Computed values

Task: estimate the r2SCAN result for amorphous Al<sub>3</sub>O<sub>3</sub>N with one added K atom (charge +1, mean over cells' lowest sites) (remark: this method missed its lab check; a learned potential made the glass).
Answer: minimum interatomic distance to K 2.48 Å

Q: What does r2SCAN give for an extra K atom in amorphous La2O3 (charge +1, mean over cells' lowest sites) (remark: this method missed its lab check; a learned potential made the glass)?
A: The minimum interatomic distance to K is 2.50 Å.

Task: estimate the r2SCAN result for an extra K atom in amorphous Si4O5N2 (charge +1, mean over cells' lowest sites) (remark: this method missed its lab check; a learned potential made the glass).
Answer: minimum interatomic distance to K 2.71 Å

Q: What does r2SCAN give for an added potassium atom in amorphous SiO<sub>2</sub> with OH/Si = 1/6 (charge +1, mean over cells' lowest sites) (remark: this method missed its lab check; the glass is a bond-switching model)?
A: The minimum interatomic distance to K is 2.69 Å.

Task: estimate the r2SCAN result for amorphous Y<sub>2</sub>O<sub>3</sub> with one added K atom (charge +1, mean over cells' lowest sites) (remark: this method missed its lab check; a learned potential made the glass).
Answer: minimum interatomic distance to K 2.51 Å

Task: estimate the r2SCAN result for potassium interstitial at the extrinsic Frank partial in Si (Fd-3m) (Burgers vector 1/3⟨111⟩, line along ⟨110⟩, fault plane (111), core structure: 5/7 ring, with every atom fourfold, one defect per 15.4 Å of line).
Answer: nearest-neighbour distance of K in the bulk, charge state +1 2.59 Å and Löwdin charge of K in the bulk, charge state +1 0.85 e